the SnH4···AlH2(CH3) product complex formed by gas-phase ligand exchange between SnH3(CH3) and AlH3 (in the singlet electronic state) was studied in ωB97X-D3(BJ), where its Sn–C separation for the bond that undergoes scission in the reaction equals 4.10 Å, its Mayer bond order for the tin–carbon bond that undergoes cleavage in the reaction equals 0.00, its Al–H separation for the bond that undergoes scission in the reaction equals 1.93 Å, its Mayer bond order for the aluminum–hydrogen bond that undergoes cleavage in the reaction equals 0.23, its separation of the tin and hydrogen atoms between which the reaction forms a bond equals 1.75 Å and its MBO of the Sn–H bond that forms in the reaction equals 0.71.